PET-MAD-S 1.6 (machine-learned potential) run on MgHg₂Te₃ [No. 119] finished: lowest q = 0 optical phonon frequency ν_opt (minus sign if imaginary) = 17.05 1/cm, mean phonon thermal conductivity κ_ph at a temperature of 300 K = 1.164 W m⁻¹ K⁻¹, lattice thermal conductivity perpendicular to the c axis at 300 K = 1.281 W m⁻¹ K⁻¹, lattice thermal conductivity in the c direction at 300 K = 0.928 W m⁻¹ K⁻¹, κ_l,avg (300 K, no isotope scattering) = 1.174 W m⁻¹ K⁻¹